Simulation summary

r²SCAN run on BaPd2Al in R-3m, neutral Ba vacancy, 52-atom cell finished: average outward displacement of the defect's nearest neighbors = 0.042 Å, greatest distance moved by any host atom = 0.135 Å
PBEsol run on A15 Nb3Ge, Co-for-Ge substitution (Co_Ge), 1 out of 8 finished: substitutional energy = 1.23 eV
PBEsol run on Ga3InP2As2 in #25, neutral vacancy on the P sublattice (V_P) (next to 2 Ga and 2 In), vs. pure elements, 32 atoms/cell finished: formation energy E_f = 2.66 eV
LDA run on Sc4AsTe3 in I4/mmm, (100) surface, 5.7 Å film (remark: doubtful: it includes the strain energy of another functional's geometry) finished: surface energy γ = 0.56 J m-2
PBEsol+DMFT run on Ir5Ru in #123, (1 1 0) slab, 3.8 Å thick film finished: calculated E_g = 0.00 eV
r2SCAN+SOC run on HfTa5Mo6 in Immm finished: mean density of states in a window of roughly ±0.4 eV centred on E_F = 0.893 states/eV per atom
PET-OMAD-S (machine-learned potential) run on La4YSn3 in I4/mcm finished: atomic volume = 29.7 Å³/atom
PBEsol+SOC run on PtVSe4, P-for-Se substitution (P_Se) (site 3 of 4) in a sheet, x_P = 12.5% finished: electron affinity χ = 4.82 eV
r²SCAN run on epsilon-Fe, substitutional Zr (Zr_Fe), 1 out of 36 (remark: doubtful: the cells may be in different spin or electronic states, so their differences needn't come from the stated change) finished: cell spin magnetic moment = 88.1 μ_B
r²SCAN run on RhAgGeS4 in #74, neutral S on the Ge site (S_Ge), vs. pure elements, 28 atoms/cell finished: formation energy E_f = 2.92 eV
HSE06 run on ordered Ge3.5Si2.5C in #160, neutral C interstitial (C_i), vs. pure elements, 42 atoms/cell (remark: doubtful: it includes the strain energy of another functional's geometry) finished: formation energy E_f = 2.30 eV
r²SCAN run on Cu5Au in #189, (10-10) slab, 15.6 Å thick film finished: E_vac − E_F = 4.41 eV
PET-OMat-S (machine-learned potential) run on ordered SnS0.5Se0.5 in #26, 2D sheet, 1-layer (remark: doubtful: it includes the strain energy of another functional's geometry) finished: formation energy per atom = -0.40 eV/atom
r²SCAN run on CdTlF2Br in #99, 2D sheet, 3-layer (remark: doubtful) finished: E_vac − E_F = 2.31 eV
r²SCAN run on AlCs2HF4 in #123 finished: modulus of rigidity (Hill average) = 15.99 GPa, E_VRH = 40.02 GPa, C11 = 51.45 GPa, C12 = 5.67 GPa, C13 = 18.42 GPa, C33 = 56.59 GPa
SevenNet-l3i5 (machine-learned potential) run on Be3Ba3AsP2H3 in #146 finished: incompressibility = 64 GPa
r2SCAN+SOC run on Mo8TaTi3 in #71, (0 0 1) slab, 9.5 Å thick film finished: calculated E_g = 0.00 eV
rMGGAC run on tolovkite (IrSbS) in #198, Br-for-S substitution (Br_S), 1 out of 8 (remark: doubtful: the moment doesn't fit the electron count, so bands are partly filled on this k-mesh) finished: cell spin magnetic moment = 0.782 μ_B, largest atomic spin magnetic moment = 0.107 μ_B
r2SCAN+SOC run on ordered Ge0.375Si0.625 in #10, Sb-for-Si substitution (Sb_Si) (site 3 of 5), 1 out of 20 finished: substitutional energy = 1.01 eV
HSEsol run on TaY4N5 in #79, (1 1 0) slab, 10.5 Å thick film (remark: doubtful: it includes the strain energy of another functional's geometry) finished: surface energy γ = 2.00 J m-2
HSE06 run on InAl7B2N4As6 in #6 finished: mean density of states in a window of roughly ±0.4 eV centred on E_F = 0.124 states/eV per atom
LAK run on WLiFrO4 in #82, neutral O interstitial (O_i), simulation box of 28 atoms finished: cell spin magnetic moment = 2 μ_B, largest atomic spin magnetic moment = 1.506 μ_B
HSE06 run on La3NiCu3 in C2/m, (100) surface, 10.0 Å film finished: mean density of states in a window of roughly ±0.2 eV centred on E_F = 0.744 states/eV per atom
LDA run on Zn10Cu2Sc in #2, neutral vacancy on the Cu sublattice (V_Cu), simulation box of 26 atoms finished: mean density of states in a window of roughly ±0.4 eV centred on E_F = 0.379 states/eV per atom